First-principles data

gas-phase reaction SiH(CH3)3 + HBr → SiHBr(CH3)2 + CH4 / ωB97X-D3(BJ) / Si-Br bond length in the first product (bond formed by the reaction): 2.23 Å / BO_Mayer(Si–Br) of the new bond in product 1: 1.08 / Hirshfeld partial charge on the Si atom of the first product: 0.35 e / interatomic distance R(H-C) of the newly created bond in the second product: 1.10 Å / Mayer bond order between the newly bonded H and C atoms in the second product: 1.00
gas-phase ligand exchange between SiH2Br2 and AlH3 to form SiH3Br and AlH2Br / ωB97X-D3(BJ) / distance between the Si and Br atoms of the reacting bond in the first reactant: 2.20 Å / MBO(Si–Br) for the reacting bond in the first reactant: 1.18 / net charge on the Si atom in reactant 1 by Hirshfeld partitioning: 0.30 e / d(Al–H) of the reacting bond in the second reactant: 1.59 Å / Mayer bond order in reactant 2 of the Al–H bond involved in the reaction: 0.95 / Al Hirshfeld charge (reactant 2): 0.49 e
the transition state of the gas-phase insertion SiBr4 + SiHCl → SiHBrClSiBr3, singlet path / ωB97X-D3(BJ) / r(Si–Br) for the bond being broken: 2.28 Å / breaking-bond Si-Br MBO: 0.95 / interatomic distance of the nascent Si-Si bond: 2.74 Å / Mayer bond order of the forming Si-Si bond: 0.46 / d(Si–Br) of the forming bond: 2.63 Å / Mayer bond index for the forming Si-Br bond: 0.48
the transition state of the gas-phase protolysis SiBr3F + HF → SiBr2F2 + HBr, singlet path / ωB97X-D3(BJ) / r(Si–Br) for the bond being broken: 2.49 Å / breaking-bond Si-Br MBO: 0.77 / r(H–F) for the bond being broken: 1.05 Å / breaking-bond H-F MBO: 0.62 / d(Si–F) of the forming bond: 1.88 Å / Mayer bond index for the forming Si-F bond: 0.60
the transition state of the gas-phase ligand exchange SiHBr3 + SiH4 → SiH2Br2 + SiH3Br, singlet path / ωB97X-D3(BJ) / r(Si–Br) for the bond being broken: 2.56 Å / breaking-bond Si-Br MBO: 0.61 / r(Si–H) for the bond being broken: 1.66 Å / breaking-bond Si-H MBO: 0.41 / d(Si–H) of the forming bond: 1.57 Å / Mayer bond index for the forming Si-H bond: 0.52
intermediate in the aqueous cleavage of the Si-Br bond of Si(SiH3)3-Br (a cluster model of silicon after a halogen's etch) by HF2⁻, 4 further explicit waters, etchant at 1 mol/L, associative path; at this point: adduct / B3LYP-D4/C-PCM / Si–Br_LG distance (LG: leaving group): 2.832 Å / internuclear separation R(Si–F) of the new bond: 1.775 Å / angle between the newly formed bond and the leaving-group bond: 179 degrees
transition structure for formation of Si(CH3)4 and Al(CH3)2Br via gas-phase ligand exchange of SiBr(CH3)3 with Al(CH3)3, singlet path / ωB97X-D3(BJ) / r(Si–Br) for the bond being broken: 2.61 Å / breaking-bond Si-Br MBO: 0.53 / r(Al–C) for the bond being broken: 2.04 Å / breaking-bond Al-C MBO: 0.74 / d(Si–C) of the forming bond: 2.55 Å / Mayer bond index for the forming Si-C bond: 0.34
transition structure for formation of WH2Br3 and SiH3Br via gas-phase ligand exchange of WHBr4 with SiH4, doublet path / ωB97X-V / d(Si–Br) of the forming bond: 2.54 Å / Mayer bond index for the forming Si-Br bond: 0.61